Relaxed structures from a DFT study of these cases:
- interstitial C in Al8Mo3 (C2/m)
- interstitial C next to a vacancy of Al in Al8Mo3 (C2/m)
- off-center C on Mo's site in Al8Mo3 (C2/m)
- interstitial C next to a vacancy of Mo in Al8Mo3 (C2/m)

They can include metastable forms and reference structures, such as a clean host or a free molecule. Learned potentials proposed many of the starting structures, and made any amorphous part.

A periodic cell (Al160CMo59), relaxed in r2SCAN:
220
Lattice="-6.4852 9.0841 9.8463 6.4852 9.0841 -9.8463 -11.8624 9.0841 -9.8419" pbc="T T T"
Mo -6.899 18.168 -16.312
Al -5.068 16.332 -15.188
Al -3.029 14.538 -14.369
Al -7.619 16.353 -14.379
Al -7.619 19.984 -14.379
Mo -1.183 12.724 -13.205
Mo -5.763 14.533 -13.202
Mo -5.756 18.168 -13.194
Al -3.877 12.726 -12.583
Al -8.47 14.529 -12.584
Al -3.88 16.35 -12.582
Al -8.464 18.168 -12.587
Al -8.47 21.807 -12.584
Al -1.998 10.906 -11.618
Al -6.578 12.717 -11.619
Al -1.988 14.541 -11.613
Al -6.578 16.351 -11.619
Al -6.578 19.985 -11.619
Al -4.606 10.905 -10.736
Al -9.201 12.708 -10.74
Al -0.032 12.724 -10.731
Al -4.608 14.537 -10.733
Al -9.196 16.346 -10.732
Al -4.607 18.168 -10.737
Al -9.196 19.991 -10.732
Al -9.201 23.629 -10.74
Mo 1.841 10.909 -9.855
Mo -2.699 9.084 -9.846
Mo -7.249 10.902 -9.843
Mo -11.841 12.706 -9.847
Mo -2.69 12.724 -9.844
Mo -7.268 14.537 -9.847
Mo -2.685 16.354 -9.841
Mo -7.276 18.168 -9.845
Mo -7.268 21.8 -9.847
Mo -11.841 23.631 -9.847
Al -5.348 9.084 -8.956
Al 3.642 9.084 -8.966
Al -0.784 10.913 -8.954
Al -5.351 12.722 -8.958
Al -9.942 14.519 -8.954
Al -0.765 14.537 -8.951
Al -5.356 16.354 -8.958
Al -9.945 18.168 -8.958
Al -5.356 19.983 -8.958
Al -9.942 21.817 -8.954
Al -9.884 10.901 -8.947
Al -9.884 25.436 -8.947
Al -12.509 10.483 -8.489
Al -12.509 25.853 -8.489
Al -8.001 9.084 -8.097
Al 1.13 9.084 -8.078
Al -3.39 10.905 -8.074
Al -7.977 12.724 -8.082
Al 1.214 12.715 -8.063
Al -12.565 14.498 -8.076
Al -3.387 14.539 -8.073
Al -7.984 16.349 -8.082
Al -12.564 18.168 -8.078
Al -3.388 18.168 -8.075
Al -7.984 19.988 -8.082
Al -12.565 21.838 -8.076
Al -7.977 23.612 -8.082
Al -10.704 12.668 -7.153
Al -10.704 23.668 -7.153
Al -6.079 7.268 -7.112
Al 3.102 7.282 -7.105
Al -1.512 9.084 -7.104
Al -6.079 10.901 -7.112
Al 3.102 10.886 -7.105
Al -1.501 12.725 -7.104
Al -6.087 14.537 -7.116
Al -10.677 16.341 -7.12
Al -1.495 16.351 -7.102
Al -6.092 18.168 -7.116
Al -10.677 19.995 -7.12
Al -6.087 21.799 -7.116
Al -10.641 9.084 -7.015
Mo -8.762 7.267 -6.483
Mo 0.372 7.262 -6.477
Mo -4.198 9.084 -6.484
Mo -8.762 10.901 -6.483
Mo 0.372 10.907 -6.477
Mo -13.358 12.666 -6.51
Mo -4.199 12.722 -6.485
Mo -8.785 14.531 -6.486
Mo 0.392 14.534 -6.483
Mo -13.366 16.345 -6.491
Mo -4.201 16.354 -6.485
Mo -8.79 18.168 -6.491
Mo -13.366 19.991 -6.491
Mo -4.201 19.982 -6.485
Mo -8.785 21.805 -6.486
Mo -13.358 23.67 -6.51
Al -11.516 14.507 -5.352
Al -11.516 21.829 -5.352
Al -6.931 5.446 -5.334
Al 2.234 5.447 -5.325
Al -2.343 7.26 -5.327
Al -6.921 9.084 -5.331
Al 2.234 9.084 -5.338
Al -11.553 10.92 -5.342
Al -2.343 10.908 -5.327
Al -6.931 12.722 -5.334
Al 2.234 12.721 -5.325
Al -2.344 14.541 -5.321
Al -6.945 16.348 -5.34
Al -11.517 18.168 -5.343
Al -2.347 18.168 -5.323
Al -6.945 19.989 -5.34
Al -0.344 5.431 -4.495
Al -4.919 7.263 -4.505
Al -9.505 9.084 -4.495
Al -0.344 9.084 -4.5
Al -4.919 10.905 -4.505
Al -9.514 12.714 -4.522
Al -0.344 12.737 -4.495
Al -14.087 14.514 -4.53
Al -4.927 14.533 -4.51
Al -9.522 16.346 -4.516
Al -0.32 16.36 -4.486
Al -14.092 18.168 -4.511
Al -4.941 18.168 -4.517
Al -9.522 19.991 -4.516
Al -14.087 21.822 -4.53
Al -4.927 21.803 -4.51
Mo -3.074 5.443 -3.352
Mo -7.658 7.271 -3.357
Mo 1.503 7.264 -3.354
Mo -3.073 9.084 -3.351
Mo -7.658 10.897 -3.357
Mo 1.503 10.904 -3.354
Mo -12.249 12.719 -3.356
Mo -3.074 12.726 -3.352
Mo -7.668 14.528 -3.358
Mo -12.238 16.345 -3.366
Mo -3.092 16.357 -3.358
Mo -7.675 18.168 -3.364
Mo -12.238 19.991 -3.366
Mo -3.092 19.98 -3.358
Mo 1.503 3.601 -3.338
Mo 1.503 14.567 -3.338
Al -14.944 16.345 -2.75
Al -14.944 19.991 -2.75
Al -1.166 3.596 -2.698
Al -5.775 5.453 -2.729
Al -1.187 7.259 -2.721
Al -5.767 9.084 -2.726
Al -10.365 10.902 -2.736
Al -1.187 10.909 -2.721
Al -5.775 12.715 -2.729
Al -10.363 14.527 -2.736
Al -1.166 14.572 -2.698
Al -5.799 16.341 -2.733
Al -10.362 18.168 -2.737
Al -1.215 18.168 -2.699
Al -5.799 19.995 -2.733
Al -3.901 3.632 -1.768
Al 0.704 5.435 -1.766
Al -3.875 7.262 -1.759
Al -8.468 9.084 -1.762
Al 0.704 9.084 -1.763
Al -3.875 10.906 -1.759
Al -8.473 12.712 -1.767
Al 0.704 12.733 -1.766
Al -13.064 14.536 -1.773
Al -3.901 14.536 -1.768
Al -8.483 16.346 -1.771
Al -13.048 18.168 -1.784
Al -3.974 18.168 -1.801
Al 0.68 1.653 -1.605
Al 0.68 16.515 -1.605
Al -1.988 1.79 -0.912
Al -1.918 5.428 -0.88
Al -6.501 7.267 -0.881
Al -1.916 9.084 -0.882
Al -6.501 10.901 -0.881
Al -11.093 12.715 -0.887
Al -1.918 12.74 -0.88
Al -6.517 14.528 -0.885
Al -11.091 16.347 -0.889
Al -1.987 16.378 -0.912
Al -15.612 18.168 -0.897
Al -6.544 18.168 -0.885
C -1.169 18.168 -0.289
Mo -4.588 5.447 0.004
Mo 0 7.26 0.001
Mo -4.583 9.084 0.005
Mo -9.17 10.899 0.005
Mo 0 10.908 0.001
Mo -4.588 12.721 0.004
Mo -9.175 14.528 0.002
Mo -4.644 16.343 -0.008
Mo -13.735 16.35 0.004
Al -2.633 3.578 0.891
Al -2.662 7.259 0.89
Al -7.248 9.084 0.896
Al -2.662 10.909 0.89
Al -7.25 12.716 0.895
Al -11.836 14.53 0.888
Al -2.633 14.59 0.891
Al -7.269 16.339 0.892
Al -5.278 7.265 1.778
Al -5.278 10.904 1.778
Al -9.872 12.713 1.773
Al -5.271 14.537 1.783
Al -9.875 16.347 1.772
Al -3.378 5.427 2.727
Al -3.393 9.084 2.741
Al -7.98 10.901 2.744
Al -3.378 12.741 2.727
Al -7.986 14.527 2.743
Mo -6.096 9.084 3.366
Mo -6.093 12.719 3.363
Mo -10.684 14.53 3.361
Al -4.239 7.253 4.517
Al -4.239 10.915 4.517
Al -8.829 12.711 4.526
Al -6.805 10.893 5.361
Mo -4.948 9.084 6.489

A periodic cell (Al160CMo59), relaxed in r2SCAN:
220
Lattice="-6.4852 9.0841 9.8463 6.4852 9.0841 -9.8463 -11.8624 9.0841 -9.8419" pbc="T T T"
Mo -6.938 18.208 -16.274
Al -5.056 16.316 -15.169
Al -3.032 14.535 -14.366
Al -7.627 16.338 -14.356
Al -7.636 20.002 -14.347
Mo -1.177 12.723 -13.203
Mo -5.759 14.535 -13.199
Mo -5.756 18.172 -13.201
Al -3.868 12.722 -12.576
Al -8.465 14.527 -12.574
Al -3.875 16.351 -12.577
Al -8.459 18.163 -12.586
Al -8.467 21.805 -12.572
Al -1.984 10.903 -11.611
Al -6.564 12.721 -11.612
Al -1.985 14.54 -11.615
Al -6.574 16.353 -11.616
Al -6.573 19.984 -11.612
Al -4.603 10.905 -10.731
Al -9.198 12.711 -10.735
Al -0.023 12.723 -10.732
Al -4.604 14.538 -10.73
Al -9.192 16.347 -10.732
Al -4.607 18.17 -10.735
Al -9.194 19.966 -10.735
Al -9.218 23.592 -10.735
Mo -2.689 9.084 -9.844
Mo -7.244 10.92 -9.844
Mo 1.867 10.92 -9.844
Mo -2.689 12.726 -9.844
Mo -7.268 14.542 -9.844
Mo -2.689 16.355 -9.844
Mo -7.27 18.165 -9.843
Mo -7.276 21.797 -9.846
Al -5.368 9.088 -8.958
Al -9.93 10.911 -8.962
Al -0.775 10.905 -8.957
Al -5.354 12.723 -8.956
Al -9.943 14.533 -8.956
Al -0.773 14.538 -8.959
Al -5.356 16.355 -8.955
Al -9.947 18.159 -8.954
Al -5.359 19.985 -8.956
Al -9.962 21.768 -8.962
Al -10.008 25.476 -8.998
Al 3.769 9.138 -8.916
Al -12.561 10.783 -8.173
Al -8.054 9.102 -8.121
Al 1.187 9.093 -8.069
Al -3.393 10.903 -8.077
Al -7.994 12.727 -8.092
Al 1.187 12.721 -8.077
Al -12.566 14.528 -8.074
Al -3.392 14.54 -8.073
Al -7.979 16.351 -8.076
Al -12.566 18.156 -8.071
Al -3.396 18.171 -8.079
Al -7.986 19.981 -8.079
Al -12.571 21.775 -8.068
Al -8.029 23.616 -8.105
Al -12.579 25.577 -8.055
Al -6.117 7.276 -7.125
Al 3.088 7.271 -7.103
Al -1.509 9.084 -7.114
Al -6.091 10.903 -7.118
Al 3.064 10.927 -7.083
Al -10.688 12.707 -7.13
Al -1.509 12.722 -7.112
Al -6.087 14.537 -7.109
Al -10.673 16.344 -7.107
Al -1.502 16.351 -7.111
Al -6.088 18.17 -7.104
Al -10.677 19.969 -7.104
Al -6.1 21.808 -7.121
Al -10.702 23.598 -7.142
Al -10.684 9.136 -6.97
Mo -8.83 7.279 -6.524
Mo 0.378 7.266 -6.487
Mo -4.212 9.084 -6.492
Mo -8.773 10.916 -6.482
Mo 0.369 10.908 -6.482
Mo -13.368 12.701 -6.499
Mo -4.2 12.723 -6.486
Mo -8.782 14.536 -6.485
Mo 0.382 14.535 -6.49
Mo -13.373 16.345 -6.485
Mo -4.193 16.356 -6.474
Mo -8.782 18.164 -6.482
Mo -13.377 19.977 -6.479
Mo -4.2 19.988 -6.486
Mo -8.792 21.8 -6.49
Mo -13.374 23.635 -6.49
Al 2.234 5.441 -5.33
Al -6.946 5.451 -5.345
Al -2.355 7.264 -5.336
Al -6.943 9.092 -5.342
Al 2.235 9.082 -5.335
Al -2.35 10.901 -5.335
Al -11.556 10.971 -5.306
Al -6.928 12.725 -5.333
Al 2.225 12.736 -5.324
Al -11.519 14.527 -5.334
Al -2.345 14.535 -5.322
Al -6.927 16.351 -5.325
Al -11.52 18.161 -5.328
Al -2.349 18.177 -5.349
Al -6.936 19.99 -5.334
Al -11.517 21.804 -5.335
Al -0.344 5.443 -4.508
Al -4.935 7.267 -4.516
Al -9.513 9.093 -4.493
Al -0.342 9.077 -4.514
Al -4.926 10.906 -4.508
Al -9.502 12.732 -4.508
Al -0.345 12.72 -4.507
Al -14.097 14.525 -4.512
Al -4.917 14.535 -4.497
Al -9.508 16.349 -4.506
Al -0.321 16.316 -4.519
Al -14.097 18.166 -4.507
Al -4.92 18.176 -4.5
Al -9.512 19.985 -4.507
Al -14.087 21.82 -4.518
Al -4.934 21.81 -4.508
Mo -3.081 5.452 -3.357
Mo -7.669 7.272 -3.368
Mo 1.511 7.261 -3.357
Mo -3.081 9.08 -3.36
Mo -7.662 10.904 -3.355
Mo 1.514 10.893 -3.363
Mo -3.071 12.716 -3.352
Mo 1.511 14.551 -3.352
Mo -12.24 16.35 -3.354
Mo -12.231 19.992 -3.36
Mo -3.089 20 -3.36
Mo 1.506 3.617 -3.343
Mo -12.25 12.729 -3.344
Mo -7.65 14.54 -3.348
Mo -3.033 16.363 -3.318
Mo -7.65 18.168 -3.349
Al -1.178 18.22 -2.872
Al -14.926 20.011 -2.759
Al -1.175 3.623 -2.712
Al -5.775 5.453 -2.733
Al -1.189 7.26 -2.735
Al -5.775 9.086 -2.738
Al -10.36 10.913 -2.724
Al -1.186 10.885 -2.738
Al -5.762 12.723 -2.721
Al -10.357 14.54 -2.723
Al -1.16 14.514 -2.7
Al -14.951 16.355 -2.739
Al -5.746 16.36 -2.717
Al -10.354 18.168 -2.728
Al -5.771 19.987 -2.724
Al -3.868 3.643 -1.75
Al 0.704 5.444 -1.768
Al -3.884 7.267 -1.766
Al -8.466 9.087 -1.763
Al 0.704 9.072 -1.771
Al -3.877 10.897 -1.763
Al -8.465 12.724 -1.763
Al 0.709 12.691 -1.774
Al -13.07 14.543 -1.761
Al -8.462 16.355 -1.761
Al 0.716 16.493 -1.787
Al -13.05 18.177 -1.773
Al 0.699 1.699 -1.669
Al -3.833 14.532 -1.737
Al -3.809 18.186 -1.721
Al -1.932 1.826 -0.88
Al -1.919 5.449 -0.886
Al -6.506 7.27 -0.887
Al -1.916 9.075 -0.888
Al -6.504 10.901 -0.886
Al -11.095 12.725 -0.881
Al -1.9 12.684 -0.88
Al -6.489 14.542 -0.885
Al -11.097 16.355 -0.886
Al -15.631 18.222 -0.925
Al -6.494 18.172 -0.884
Al -1.854 16.392 -0.844
Mo 0 3.632 0
Mo -4.594 5.458 0.002
Mo 0 7.251 0
Mo -4.592 9.08 0.001
Mo 0 10.843 0
Mo -9.174 10.905 0.002
Mo -4.587 12.713 0.004
Mo 0 14.387 0
Mo -9.174 14.54 0.002
Mo -13.791 16.36 -0.004
Mo -4.557 16.36 0.009
C 0 16.606 0
Al -2.664 3.627 0.893
Al -2.671 7.263 0.89
Al -7.256 9.086 0.893
Al -2.669 10.882 0.893
Al -7.253 12.725 0.885
Al -11.859 14.542 0.89
Al -2.644 14.508 0.893
Al -7.25 16.355 0.89
Al -5.289 7.269 1.774
Al -5.289 10.9 1.77
Al -9.883 12.724 1.767
Al -5.277 14.543 1.765
Al -9.886 16.355 1.765
Al -3.398 5.443 2.732
Al -3.403 9.078 2.744
Al -7.988 10.913 2.728
Al -3.396 12.721 2.73
Al -7.991 14.54 2.727
Mo -6.097 12.729 3.348
Mo -6.106 9.088 3.359
Mo -10.698 14.54 3.352
Al -4.235 7.254 4.514
Al -4.226 10.918 4.506
Al -8.845 12.732 4.512
Al -6.792 10.971 5.31
Mo -4.925 9.124 6.432

A periodic cell (Al160CMo59), relaxed in r2SCAN:
220
Lattice="-6.4852 9.0841 9.8463 6.4852 9.0841 -9.8463 -11.8624 9.0841 -9.8419" pbc="T T T"
Mo -6.893 18.168 -16.32
Al -5.059 16.318 -15.169
Al -3.026 14.532 -14.357
Al -7.627 16.342 -14.355
Al -7.627 19.994 -14.355
Mo -1.185 12.725 -13.202
Mo -5.769 14.529 -13.196
Mo -5.762 18.168 -13.198
Al -3.879 12.72 -12.576
Al -8.485 14.51 -12.571
Al -3.881 16.347 -12.572
Al -8.467 18.168 -12.578
Al -8.485 21.827 -12.571
Al -1.992 10.904 -11.616
Al -6.594 12.708 -11.615
Al -1.987 14.538 -11.609
Al -6.584 16.348 -11.616
Al -6.584 19.988 -11.616
Al -4.604 10.903 -10.731
Al -9.23 12.673 -10.736
Al -0.025 12.719 -10.73
Al -4.612 14.53 -10.731
Al -9.201 16.341 -10.733
Al -4.612 18.168 -10.735
Al -9.201 19.995 -10.733
Al -9.23 23.663 -10.736
Mo 1.89 10.895 -9.857
Mo -2.685 9.084 -9.844
Mo -7.25 10.9 -9.829
Mo -11.854 12.708 -9.82
Mo -2.685 12.719 -9.843
Mo -7.273 14.532 -9.845
Mo -2.689 16.351 -9.846
Mo -7.279 18.168 -9.849
Mo -7.273 21.804 -9.845
Mo -11.854 23.628 -9.82
Al 3.848 9.084 -9.005
Al -0.766 10.901 -8.954
Al -5.352 12.717 -8.956
Al -9.942 14.518 -8.96
Al -0.765 14.534 -8.953
Al -5.359 16.349 -8.961
Al -9.947 18.168 -8.962
Al -5.359 19.987 -8.961
Al -9.942 21.818 -8.96
Al -5.345 9.084 -8.95
Al -9.896 10.898 -8.921
Al -9.896 25.438 -8.921
Al -12.519 10.763 -8.195
Al -12.519 25.573 -8.195
Al -7.998 9.084 -8.082
Al 1.208 9.084 -8.074
Al -3.383 10.901 -8.073
Al -7.979 12.723 -8.079
Al 1.214 12.712 -8.071
Al -12.564 14.524 -8.074
Al -3.387 14.534 -8.076
Al -7.986 16.348 -8.084
Al -12.566 18.168 -8.079
Al -3.394 18.168 -8.082
Al -7.986 19.988 -8.084
Al -12.564 21.812 -8.074
Al -7.979 23.613 -8.079
Al -6.079 7.269 -7.108
Al 3.105 7.277 -7.11
Al -1.496 9.084 -7.106
Al -6.079 10.899 -7.108
Al 3.105 10.891 -7.11
Al -10.686 12.707 -7.125
Al -1.495 12.718 -7.108
Al -6.088 14.535 -7.119
Al -10.676 16.346 -7.12
Al -1.498 16.348 -7.104
Al -6.096 18.168 -7.125
Al -10.676 19.99 -7.12
Al -6.088 21.802 -7.119
Al -10.686 23.63 -7.125
Al -10.652 9.084 -7.001
Mo -8.769 7.266 -6.474
Mo 0.387 7.268 -6.484
Mo -4.194 9.084 -6.482
Mo -8.769 10.902 -6.474
Mo 0.387 10.901 -6.484
Mo -13.361 12.692 -6.494
Mo -4.198 12.717 -6.487
Mo -8.785 14.534 -6.484
Mo 0.389 14.531 -6.486
Mo -13.368 16.35 -6.486
Mo -4.208 16.352 -6.498
Mo -8.792 18.168 -6.493
Mo -13.368 19.987 -6.486
Mo -4.208 19.985 -6.498
Mo -8.785 21.802 -6.484
Mo -13.361 23.644 -6.494
Al -2.372 18.168 -5.351
Al -6.931 5.447 -5.332
Al 2.231 5.436 -5.317
Al -2.34 7.263 -5.328
Al -6.923 9.084 -5.325
Al 2.239 9.084 -5.336
Al -11.545 10.934 -5.322
Al -2.34 10.905 -5.328
Al -6.931 12.721 -5.332
Al 2.231 12.732 -5.317
Al -11.521 14.527 -5.337
Al -2.344 14.53 -5.328
Al -6.948 16.347 -5.344
Al -11.522 18.168 -5.338
Al -6.948 19.989 -5.344
Al -11.521 21.81 -5.337
Al -0.343 5.428 -4.492
Al -4.917 7.265 -4.504
Al -9.509 9.084 -4.487
Al -0.339 9.084 -4.504
Al -4.917 10.903 -4.504
Al -9.511 12.72 -4.51
Al -0.343 12.74 -4.492
Al -14.098 14.531 -4.514
Al -4.929 14.528 -4.516
Al -9.522 16.349 -4.512
Al -0.317 16.367 -4.48
Al -14.099 18.168 -4.502
Al -4.956 18.168 -4.529
Al -9.522 19.987 -4.512
Al -14.098 21.805 -4.514
Al -4.929 21.809 -4.516
Mo -3.074 5.448 -3.356
Mo -7.662 7.27 -3.354
Mo 1.506 7.261 -3.354
Mo -3.072 9.084 -3.352
Mo -7.662 10.898 -3.354
Mo 1.506 10.907 -3.354
Mo -3.074 12.72 -3.356
Mo -7.67 14.528 -3.356
Mo -12.238 16.347 -3.359
Mo -3.131 16.33 -3.399
Mo -7.674 18.168 -3.363
Mo -12.238 19.989 -3.359
Mo -3.131 20.006 -3.399
Mo 1.493 3.582 -3.329
Mo -12.255 12.723 -3.35
Mo 1.493 14.586 -3.329
Al -1.3 18.168 -2.796
Al -1.164 3.579 -2.696
Al -5.776 5.455 -2.73
Al -1.184 7.259 -2.723
Al -5.768 9.084 -2.726
Al -10.366 10.906 -2.725
Al -1.184 10.909 -2.723
Al -5.776 12.713 -2.73
Al -10.364 14.532 -2.729
Al -1.164 14.589 -2.696
Al -5.799 16.339 -2.746
Al -14.964 16.36 -2.74
Al -10.361 18.168 -2.733
Al -14.964 19.977 -2.74
Al -5.799 19.997 -2.746
Al -3.905 3.639 -1.777
Al 0.7 5.415 -1.767
Al -3.876 7.263 -1.76
Al -8.468 9.084 -1.759
Al 0.704 9.084 -1.766
Al -3.876 10.905 -1.76
Al -8.472 12.715 -1.763
Al 0.7 12.754 -1.767
Al -13.079 14.544 -1.768
Al -3.905 14.53 -1.777
Al -8.478 16.349 -1.769
Al -13.045 18.168 -1.776
Al -3.957 18.168 -1.824
Al 0.532 1.402 -1.4
Al 0.532 16.767 -1.4
Al -1.996 1.81 -0.929
Al -1.917 5.431 -0.886
Al -6.503 7.268 -0.88
Al -1.916 9.084 -0.884
Al -6.503 10.9 -0.88
Al -11.097 12.722 -0.885
Al -1.917 12.737 -0.886
Al -6.51 14.533 -0.884
Al -11.089 16.349 -0.885
Al -1.996 16.358 -0.929
Al -15.586 18.168 -0.879
Al -6.52 18.168 -0.889
C -1.035 18.168 -0.695
Mo -4.587 5.448 0.005
Mo -0.001 7.261 -0.003
Mo -4.585 9.084 0.004
Mo -9.175 10.901 0
Mo -0.001 10.907 -0.003
Mo -4.587 12.72 0.005
Mo -9.17 14.533 0.003
Mo -13.736 16.352 0.017
Mo -4.595 16.357 -0.01
Al -2.641 3.604 0.894
Al -2.666 7.264 0.89
Al -7.253 9.084 0.897
Al -2.666 10.905 0.89
Al -7.25 12.718 0.894
Al -11.837 14.535 0.891
Al -2.641 14.564 0.894
Al -7.251 16.352 0.892
Al -5.285 7.266 1.778
Al -5.285 10.902 1.778
Al -9.872 12.718 1.77
Al -5.271 14.541 1.776
Al -9.868 16.351 1.773
Al -3.39 5.443 2.736
Al -3.4 9.084 2.749
Al -7.983 10.904 2.742
Al -3.39 12.725 2.736
Al -7.98 14.534 2.738
Mo -6.105 9.084 3.359
Mo -6.097 12.722 3.36
Mo -10.683 14.535 3.36
Al -4.249 7.26 4.537
Al -4.249 10.909 4.537
Al -8.829 12.722 4.518
Al -6.802 10.885 5.366
Mo -4.949 9.084 6.483

A periodic cell (Al160CMo59), relaxed in r2SCAN:
220
Lattice="-6.4852 9.0841 9.8463 6.4852 9.0841 -9.8463 -11.8624 9.0841 -9.8419" pbc="T T T"
Mo -6.889 18.168 -16.332
Al -5.032 16.351 -15.176
Al -3.026 14.533 -14.35
Al -7.613 16.351 -14.359
Al -7.616 19.98 -14.359
Mo -1.178 12.721 -13.196
Mo -5.76 14.536 -13.198
Mo -5.76 18.167 -13.198
Al -3.87 12.717 -12.574
Al -8.461 14.536 -12.581
Al -3.872 16.351 -12.576
Al -8.461 18.167 -12.581
Al -8.451 21.793 -12.573
Al -1.963 10.898 -11.602
Al -6.569 12.719 -11.612
Al -1.983 14.534 -11.608
Al -6.576 16.351 -11.614
Al -6.569 19.983 -11.612
Al -4.6 10.898 -10.733
Al -9.19 12.724 -10.729
Al -0.014 12.723 -10.726
Al -4.606 14.536 -10.733
Al -9.198 16.351 -10.733
Al -4.606 18.167 -10.733
Al -9.19 19.979 -10.729
Al -9.174 23.61 -10.719
Mo 1.903 10.892 -9.866
Mo -11.829 9.094 -9.82
Mo -2.692 9.083 -9.844
Mo -7.269 10.902 -9.841
Mo -11.861 12.722 -9.841
Mo -2.687 12.717 -9.839
Mo -7.276 14.536 -9.843
Mo -2.691 16.351 -9.839
Mo -7.276 18.167 -9.843
Mo -11.861 19.981 -9.841
Mo -7.269 21.801 -9.841
Mo -11.829 23.609 -9.82
Al -5.352 9.082 -8.955
Al 3.799 9.077 -8.995
Al -9.941 10.906 -8.95
Al -0.76 10.883 -8.971
Al -5.359 12.711 -8.964
Al -9.954 14.533 -8.956
Al -5.36 16.351 -8.957
Al -9.954 18.17 -8.956
Al -5.359 19.992 -8.964
Al -9.941 21.797 -8.95
Al -0.778 14.554 -8.936
Al -9.923 25.435 -8.942
Al -7.972 9.085 -8.069
Al 1.201 9.072 -8.125
Al -12.583 10.9 -8.085
Al -3.387 10.893 -8.077
Al -7.988 12.716 -8.08
Al 1.188 12.706 -8.087
Al -12.578 14.533 -8.078
Al -3.403 14.535 -8.087
Al -7.996 16.351 -8.085
Al -12.578 18.17 -8.078
Al -3.403 18.168 -8.087
Al -7.988 19.987 -8.08
Al -12.583 21.803 -8.085
Al -7.972 23.618 -8.069
Al -12.54 25.435 -8.053
Al -6.087 7.267 -7.105
Al 3.096 7.267 -7.132
Al -10.673 9.089 -7.109
Al -1.498 9.077 -7.12
Al -6.09 10.896 -7.114
Al 3.079 10.89 -7.129
Al -10.686 12.716 -7.112
Al -1.501 12.704 -7.133
Al -6.118 14.523 -7.14
Al -10.688 16.351 -7.115
Al -6.118 18.18 -7.14
Al -10.686 19.986 -7.112
Al -6.09 21.806 -7.114
Al -10.673 23.614 -7.109
Al -1.537 16.351 -7.01
Mo -8.783 7.267 -6.48
Mo 0.391 7.267 -6.504
Mo -4.203 9.083 -6.486
Mo -8.788 10.903 -6.485
Mo 0.386 10.889 -6.495
Mo -13.382 12.715 -6.49
Mo -4.212 12.72 -6.497
Mo -8.799 14.535 -6.492
Mo 0.367 14.539 -6.455
Mo -13.386 16.351 -6.487
Mo -4.243 16.351 -6.487
Mo -8.799 18.168 -6.492
Mo -13.382 19.988 -6.49
Mo -4.212 19.983 -6.497
Mo -8.788 21.799 -6.485
Mo -13.375 23.618 -6.486
Al -6.946 16.351 -5.36
Al -6.932 5.449 -5.326
Al 2.239 5.457 -5.346
Al -2.347 7.267 -5.332
Al -6.932 9.085 -5.326
Al 2.239 9.078 -5.346
Al -11.526 10.898 -5.333
Al -2.348 10.887 -5.329
Al -6.96 12.697 -5.331
Al 2.236 12.706 -5.338
Al -11.527 14.533 -5.334
Al -2.421 14.465 -5.335
Al -11.527 18.17 -5.334
Al -2.421 18.238 -5.335
Al -6.96 20.006 -5.331
Al -11.526 21.805 -5.333
Al -4.991 14.474 -4.568
Al -4.991 18.229 -4.568
Al -0.336 5.45 -4.516
Al -4.925 7.267 -4.502
Al -9.511 9.086 -4.504
Al -0.336 9.084 -4.516
Al -4.934 10.907 -4.497
Al -9.522 12.717 -4.505
Al -0.349 12.683 -4.514
Al -14.099 14.528 -4.508
Al -9.528 16.351 -4.516
Al -14.099 18.175 -4.508
Al -9.522 19.986 -4.505
Al -14.101 21.806 -4.513
Al -4.934 21.795 -4.497
Al -0.286 16.351 -4.437
Mo 1.519 3.637 -3.356
Mo 1.515 7.267 -3.359
Mo 1.519 10.898 -3.356
Mo -12.246 12.716 -3.353
Mo -3.079 12.703 -3.368
Mo -7.671 14.528 -3.363
Mo -12.244 16.351 -3.353
Mo -7.671 18.174 -3.363
Mo -12.246 19.986 -3.353
Mo -3.079 20 -3.368
Mo -3.075 5.45 -3.35
Mo -7.66 7.267 -3.347
Mo -3.075 9.085 -3.35
Mo -7.663 10.898 -3.35
Mo 1.53 14.527 -3.346
C -1.978 16.351 -2.856
Al -5.89 16.351 -2.763
Al -1.185 3.631 -2.718
Al -5.772 5.449 -2.725
Al -1.188 7.267 -2.735
Al -5.772 9.086 -2.725
Al -10.355 10.902 -2.728
Al -1.185 10.903 -2.718
Al -5.733 12.736 -2.694
Al -10.357 14.533 -2.726
Al -1.105 14.496 -2.741
Al -14.928 16.351 -2.725
Al -10.357 18.17 -2.726
Al -1.105 18.207 -2.741
Al -14.937 19.993 -2.727
Al -5.733 19.966 -2.694
Al -3.607 14.992 -2.24
Al -3.607 17.71 -2.24
Al -3.882 3.619 -1.759
Al 0.698 5.452 -1.772
Al -3.885 7.267 -1.761
Al -8.469 9.085 -1.761
Al 0.698 9.083 -1.772
Al -3.882 10.916 -1.759
Al -8.448 12.72 -1.756
Al -13.049 14.533 -1.763
Al -8.472 16.351 -1.758
Al -13.049 18.17 -1.763
Al 0.726 1.827 -1.749
Al 0.726 12.707 -1.749
Al 0.766 16.351 -1.739
Al -1.952 1.773 -0.916
Al -1.922 5.452 -0.884
Al -6.505 7.267 -0.879
Al -1.922 9.083 -0.884
Al -6.499 10.896 -0.879
Al -11.085 12.72 -0.886
Al -1.952 12.761 -0.916
Al -6.442 14.54 -0.907
Al -11.088 16.351 -0.884
Al -15.659 18.177 -0.873
Al -6.442 18.162 -0.907
Al -1.784 16.351 -0.805
Mo -4.566 16.351 -0.065
Mo -4.592 5.457 0.011
Mo -0.003 7.267 0
Mo -4.592 9.078 0.011
Mo -9.172 10.902 0.007
Mo -4.582 12.727 -0.02
Mo -9.177 14.535 0.002
Mo -13.751 16.351 0.007
Al -2.675 3.62 0.872
Al -2.679 7.267 0.892
Al -7.263 9.064 0.91
Al -2.675 10.914 0.872
Al -7.245 12.736 0.876
Al -11.837 14.537 0.891
Al -2.686 14.542 0.852
Al -7.25 16.351 0.864
Al -5.284 14.546 1.721
Al -5.3 7.267 1.794
Al -5.298 10.912 1.76
Al -9.872 12.726 1.77
Al -9.872 16.351 1.773
Al -3.409 5.44 2.728
Al -3.409 9.094 2.728
Al -7.987 10.915 2.714
Al -3.407 12.729 2.717
Al -7.983 14.542 2.726
Mo -6.119 9.079 3.391
Mo -6.099 12.73 3.352
Mo -10.688 14.535 3.36
Al -4.223 7.267 4.518
Al -4.249 10.913 4.509
Al -8.833 12.732 4.517
Al -6.834 10.936 5.333
Mo -4.955 9.092 6.5
